Computed values

## Al6PAs5 (C222)
GGA-PBEsol results
hole mass (harmonic mean over directions): 0.249 m_e
shear modulus (Hill average): 40.39 GPa
Young's modulus (Hill average): 102.7 GPa
Poisson's ratio (Hill average): 0.271
Vickers hardness (empirical estimate): 6.099 GPa

## Cs4Na4PoTe3 (I4mm)
r2SCAN meta-GGA results
hole mass (harmonic mean over directions): 0.948 m_e
highest zone-centre vibration of the computed cell: 177.2 cm⁻¹
energy of mixing from CsNaPo and CsNaTe in the P4/nmm structure: 1.120 meV/atom

## Rb2SF4Br2 (I4/mmm)
DFT-LDA results
hole mass (harmonic mean over directions): 0.268 m_e

## CsBaBr3 (Pnma)
r2SCAN meta-GGA results
hole mass (harmonic mean over directions): 1.816 m_e